Calculated properties

wurtzite aluminum nitride, manganese on the aluminum site, charge +2, spin 1, about C3v symmetry, nucleus: Al with 4 N at 1.89 Å, 5.02 Å from the atom with the most spin; HSE06; quadrupole coupling eQVzz/h of ²⁷Al -0.16 MHz; net spin on the atom (in its Voronoi cell) 0.000 electrons
bare Mo(110), C atom (in C2H6N; bonded to 3 H and N; one of 4 alike) of the adsorbed product of the step Ti(NMe2)3* → Ti(NMe2)2* + NMe2* (earlier: Ti(NMe2)4 dissociates at its bond to NMe2), coverage 0.89 per nm²; r²SCAN on r²SCAN+rVV10 geometries (remark: the product may have lower forms); Bader charge of C (ground state) 0.37 e; Bader charge of C (with the core hole, counting its charge) -0.79 e; adsorbate's gain of Bader electrons with the core hole (which overstates the charge transfer) 0.63; range of the initial-state C 1s shifts over the like atoms (highest less lowest) 0.57 eV
diamond cubic silicon, defect pair of a substitutional antimony impurity and a substitutional tellurium impurity, lowest-energy structure taken separately for each charge; r2SCAN; lowest principal value of the elastic dipole (positive if it expands the crystal) (charge +1, Fermi level at the valence band top) 12.8 eV; middle principal value of the elastic dipole (positive if it expands the crystal) (charge +1, Fermi level at the valence band top) 12.8 eV; highest principal value of the elastic dipole (positive if it expands the crystal) (charge +1, Fermi level at the valence band top) 18.5 eV
Si2N2O (space group Cmc21), vanadium (V, which isn't a vacancy) on Si's site, charge -2, spin 3/2, about C1 symmetry, nucleus: V with 1 O at 1.92 Å and 3 N at 2.04 to 2.05 Å, part of the defect and with the most spin; r²SCAN on HSE06 geometries; net spin on the atom (in its Voronoi cell) 2.572 electrons
amorphous phase of In-Ga-Zn-O with 4:2:3 cation stoichiometry, O atom (bonded to 2 In and 1 Ga; 2.80 Å from the defect) at an O vacancy (charge +2; the missing O was bonded to 4 In; nearest metals In at 2.3 Å, In at 2.5 Å, In at 2.6 Å, Zn at 3.2 Å and In at 3.4 Å); HSE06 on r²SCAN geometries (remark: such values missed their lab check; a learned potential made the glass); quadrupole coupling C_Q of ¹⁷O 3.27 MHz
amorphous phase of In-Ga-Zn-O with 10:1:1 cation stoichiometry, O atom (neighbours In at 2.12 Å (which has 6 O), In at 2.15 Å (5 O), In at 2.20 Å (6 O), In at 2.27 Å (5 O)), pristine structure from quench run 7, 1 eV line broadening, absolute energy scale set by the measured peak of ZnO; r²SCAN with a full core hole (remark: not checked against measurements; a learned potential made the glass); peak cross-section of the O K-edge absorption (1st of 2 peaks) 1.19 Mb; peak cross-section of the O K-edge absorption (2nd of 2 peaks) 0.73 Mb
bare Pt(111) surface, adsorbed atomic O, 0.94 nm⁻² coverage; r²SCAN on r²SCAN+rVV10 geometries; work function with the adsorbate 5.83 eV
reaction Hf(NH3)CpCl* → Hf(HCl)(NH2)(Cp)* on Hf/N-terminated HfN(100); harmonic transition-state theory on r²SCAN+rVV10//rev-vdW-DF2 (remark: the same calculation in rev-vdW-DF2 missed its lab check on barriers; only an estimate, as no saddle converged; a reactant or product has no intact minimum); log10 of the forward rate constant in s⁻¹ (200 °C) -4.1; log10 of the forward rate constant in s⁻¹ (300 °C) -0.8; log10 of the forward rate constant in s⁻¹ (400 °C) 1.5
splitting of In(OH)F(H2O)-OIn(OH)2(H2O) (In2O3 model cluster) at the In–O bond by H2O2 (its O–O bond remaining unbroken) under aqueous conditions, extra explicit waters: 3, etchant: 1 M, path: new group binds to the metal first; PBE0-D3(BJ)/SMD//B3LYP-D4 (remark: this method missed its lab check; the change with temperature is unreliable; the metal has fewer neighbors than in many solids, so may react far more easily than its film; the metal may hold too few waters; ωB97M-V's barriers on metals are below measured ones; forms with a further bridge, which can be much lower, were left out); log10 of the Eyring rate per bond in s⁻¹ (80 °C, 1 mol/L of etchant) 7.1
m-hafnia, defect pair of barium on the hafnium site and a copper interstitial defect, charge 0, spin 1/2, about C1 symmetry, nucleus: Cu with 4 O at 1.90 to 1.93 Å and 2 Hf at 2.55 to 2.56 Å, part of the defect and with the most spin; DD-PBE0 on HSE06 geometries (remark: transition-metal guests' couplings missed their lab check; much of the isotropic part may be the PAW potential's error; the orbital term is left out, and may be large); isotropic ⁶³Cu hyperfine coupling a -368 MHz
TaN (tantalum mononitride) (space group P-6m2), argon interstitial defect, lowest-energy site, Ar kicks out N and occupies its site, Ar coordinated by 6 Ta and 4 N, host N displaced off-lattice; r2SCAN; vibrational energy ħω of Ar in the fixed host (lowest of three modes) 39 meV; vibrational energy ħω of Ar in the fixed host (middle of three modes) 48 meV; vibrational energy ħω of Ar in the fixed host (highest of three modes) 58 meV
non-crystalline Ga2O3, O atom (bonded to 3 Ga; 2.49 Å from the defect) at an O vacancy with one H 2.3 Å away (charge -1; as H on metal; the missing O was bonded to 3 Ga; the metals nearest to the vacant site are Ga at 1.0 Å, Ga at 1.7 Å, Ga at 3.0 Å, Ga at 3.5 Å and Ga at 3.6 Å); LAK on r²SCAN geometries (remark: such values missed their lab check; a learned potential made the glass; metals trap two of the electrons; includes a lasting rearrangement of the glass); quadrupole coupling C_Q of ¹⁷O 5.78 MHz
gas-phase dissociative ionization e⁻ + BMe2(OPh) → BMe(OPh) + CH3⁺ + 2 e⁻; PBE0-D3(BJ)//ωB97X-D3(BJ) (remark: not checked against measurements); thermochemical threshold energy at 0 K 14.30 eV
zincblende aluminium phosphide (space group F-43m), potassium interstitial defect; HSE06 + a hydrogenic model with r²SCAN's band mass (remark: a lower state may be missing; this method missed its lab check); transition level above valence band (+1/0) 2.23 eV; transition level below conduction band (+1/0) 0.05 eV
Ru interstitial impurity inside a free-standing trigonal-prismatic (2H) WS2 monolayer; r²SCAN+rVV10 (remark: the same atoms are lower as another defect; its charges may be different centres; such values missed their lab check); transition level above valence band (+1/0) 0.36 eV; transition level below conduction band (+1/0) 1.61 eV; transition level relative to the vacuum level (+1/0) -5.59 eV; transition level above valence band (0/-1) 2.29 eV; transition level below conduction band (0/-1) -0.32 eV; transition level relative to the vacuum level (0/-1) -3.66 eV
cubic STO, argon interstitial defect; r2SCAN; distance from the Ar atom to its nearest neighbour, Ti (charge +2) 2.38 Å
the aqueous conversion of [Ba(H2PO4)(H2O)8]⁺ (capped square antiprismatic, singlet, ligand bound by 1 phosphoryl O, protonated at phosphoryl O ×2) to [Ba(H2PO4)(H2O)7]⁺ (dodecahedral, singlet, ligand bound by 1 phosphoryl OH, protonated at coordinated phosphoryl O and phosphoryl O), balanced by liquid water; ligand, in any protonation state: phosphate; ωB97M-V/SMD//B3LYP-D4 with no outer waters (remark: not checked against measurements); standard Gibbs energy change at 25 °C -7.3 kJ/mol
hydroxylated α-cristobalite SiO2(101) (single silanols, 4.9 OH/nm²), band of the bend of OH bonded to Si (the 2nd highest in wavenumber of 6 such; one mode per cell) at the reacting site before the step Si-O-H* + HfCl4 → Si-O-HfCl3* + HCl (earlier: SiCl4 binds at O-H and loses Cl as HCl, then H2O replaces the grafted group's Cl with OH, releasing HCl (three times)), in-plane cell area of 1.6 nm²; r²SCAN+rVV10 (remark: not checked against measurements); infrared intensity (per cell, field normal to the surface) 20 km/mol
wet-etch cleavage of the Si–O linkage of the Si cluster SiH(SiH3)2–OH by water in aqueous medium, associative pathway in pure water, 3 extra explicit H2O; PBE0-D3(BJ)/SMD//B3LYP-D4 (remark: this method missed its lab check); Gibbs energy barrier at 25 °C (largest rise from the reactants or any minimum reached first) 89.3 kJ/mol; log10 of the Eyring rate per bond in s⁻¹ (25 °C, in pure water) -2.9
overall reaction Ni(CO)4(g) + 2 Si2H6(g) = NiSi2(s) + 4 CO(g) + 2 H2(g) + 2 SiH4(g); ωB97M-V with measured sublimation enthalpies and rev-vdW-DF2's formation energy of the solid (remark: this method missed its lab check); reaction enthalpy at 298 K -0.98 eV
amorphous In-Ga-Zn oxide (In:Ga:Zn = 1:2:1), Zn atom (bonded to 4 O; 3.25 Å from the defect) at an O vacancy (charge +2; the missing O was bonded to 2 Ga and 1 Zn; nearest metals Ga at 1.9 Å, Zn at 2.3 Å, Ga at 2.6 Å, Zn at 3.2 Å and Zn at 3.2 Å); r2SCAN (remark: such values missed their lab check; a learned potential made the glass; the sign means little, as η is near 1); quadrupole coupling C_Q of ⁶⁷Zn 27.9 MHz; field-gradient asymmetry η 1
bare, unpassivated (10-10) GaN, O atom (in C5HF6O2; bonded to C, and to Ga of the surface; O-C 1.32 Å, O-surface Ga 1.87 Å) of reacted hexafluoroacetylacetone (enol) (split into C5HF6O2 (on Ga and N) and H (on N)), 1.01 nm⁻² coverage; r²SCAN on r²SCAN+rVV10 geometries (remark: other products may be lower); Bader charge of O (ground state) -1.20 e; Bader charge of O (with the core hole, counting its charge) -0.71 e; adsorbate's gain of Bader electrons with the core hole (which overstates the charge transfer) 0.25
Al(CH3)2 adsorbed on Al-terminated γ-TiAl(110) precovered with 17.5 F per nm², 1.37 nm² cell; rev-vdW-DF2 (remark: this method missed its lab check on clean surfaces; the surface itself rearranges; the layer has a lower arrangement that the search missed; the search may have missed a lower arrangement of the layer; may include a further rebuilding of the surface); formation energy (against Al(s), CH4(g) and H2(g)) -0.01 eV
Sb2Te3 (antimony(III) telluride), PKA on the Te sublattice, tetradymite-type (R-3m), 3-fold Sb coordination of the PKA, 140 atoms, 0 K, r2SCAN+rVV10 lattice constants, PKA direction [0.93 -1 0.07 -0.01] in four-index hexagonal notation, 36° from the nearest PKA→neighbour bond vector, passing 1.8 Å from the Sb atom 2.4 Å along its path; r²SCAN molecular dynamics (remark: not checked against measurements; from the kinematics of one head-on collision with a free atom); minimum H ion energy to give the threshold recoil (for any lasting damage) 255 eV; minimum He ion energy to give the threshold recoil (for any lasting damage) 67.2 eV; minimum B ion energy to give the threshold recoil (for any lasting damage) 27.5 eV; minimum F ion energy to give the threshold recoil (for any lasting damage) 17.6 eV; minimum Ar ion energy to give the threshold recoil (for any lasting damage) 10.9 eV; minimum As ion energy to give the threshold recoil (for any lasting damage) 8.51 eV
amorphous Ga-Zn-O with Ga:Zn = 2:1, O atom (bonded to 3 Ga; 3.85 Å from the defect) at an O vacancy (charge 0; the missing O was bonded to 2 Ga and 1 Zn; nearest metals Ga at 1.5 Å, Ga at 1.7 Å, Zn at 2.6 Å, Zn at 3.2 Å and Ga at 3.6 Å); LAK on r²SCAN geometries (remark: such values missed their lab check; a learned potential made the glass); quadrupole coupling C_Q of ¹⁷O 4.95 MHz
glassy As2Se3, reaction Se-Se + HCl → Se-Cl + H-Se of one molecule with one Se-Se bond, at a representative 2.33 Å bond whose attacked Se binds 1 Se and 1 As and whose leaving Se binds 1 Se and 1 As at 108° to the bond; r²SCAN+rVV10 (remark: this method missed its lab check on reaction energies; a learned potential made the glass; includes a settling of the glass itself); free energy of reaction (each gas at 1 bar, 25 °C) 0.68 eV; free energy of reaction (each gas at 1 bar, 400 °C) 1.22 eV; free energy of reaction (each gas at 1 bar, 900 °C) 1.90 eV
β-Si3N4(0001) functionalized with NH2 at 6.0/nm² and NH at 6.0/nm², band of the rock of NH2 bonded to Si (3 modes per cell) at the reacting site before the step N-H* + RuCp2 → N-Ru(C5H5)* + CpH, in-plane cell area of 1.5 nm²; r²SCAN+rVV10 (remark: such values missed their lab check in r2SCAN+rVV10); harmonic wavenumber (intensity-weighted mean) 875 cm-1; harmonic wavenumber with D in place of H 697 cm-1
single Ag adatom on Ir(111) with both in-plane lattice constants reduced by 1.5%; transition-state theory on r²SCAN+rVV10 (remark: not checked against measurements); rate per path of hopping in the easiest direction (25 °C) 2.4e+10 s⁻¹; rate per path of hopping in the easiest direction (100 °C) 5.4e+10 s⁻¹
TaI/TaSi2(10-12) (Si-terminated, Si precoverage 15.7 nm⁻²), in-plane cell area 1.53 nm²; rev-vdW-DF2 (remark: the surface itself rearranges; the layer rearranges into a lower form than its reference; the layer is metastable); shortest bond from adsorbate Ta to surface Si 2.51 Å; shortest bond from adsorbate Ta to surface Ta 3.15 Å; Ta-I bond length within the adsorbate 2.71 Å
elementary step (CH3)3CNH2* → CH3C(CH2)(CH3)NH2* + H* on CH3-covered Ru(0001) with 5.9 preadsorbed CH3 per nm², in-plane cell area 1.02 nm²; r²SCAN+rVV10//rev-vdW-DF2 (remark: the same calculation in rev-vdW-DF2 missed its lab check on clean surfaces' barriers); activation barrier from the adsorbed reactant 0.72 eV; energy of the transition state less that on the clean surface, both relative to the gas 0.97 eV
solid Zr2(C8H13O3)2(OiPr)6 (C8H13O3 has SMILES CC([O-])=CC(=O)OC(C)(C)C), molecular crystal, space group P-1, Z = 2 in the primitive cell; r²SCAN-D4//rev-vdW-DF2 (remark: the same calculation in rev-vdW-DF2 missed its lab check on differences between like compounds; melting and decomposition are ignored; this method overstates metal-organics' vapor pressures, on average over tenfold; a very soft mode may overstate the entropy and pressure); log10 of the vapor pressure in Pa (125 °C) 1.9
surface dissociation step CH3OH* + * → CH3O* + H* on Al/Ru-terminated RuAl(110); harmonic transition-state theory on r²SCAN+rVV10//rev-vdW-DF2 (remark: the same calculation in rev-vdW-DF2 missed its lab check on barriers; the slab's lower magnetic state isn't used); log10 of the forward rate constant in s⁻¹ (200 °C) 8.8; log10 of the forward rate constant in s⁻¹ (300 °C) 9.6; log10 of the forward rate constant in s⁻¹ (400 °C) 10.2; log10 of the backward rate constant in s⁻¹ (300 °C, per site at unit coverages) -0.2; log10 of the reaction probability per collision from the gas (300 °C) -0.2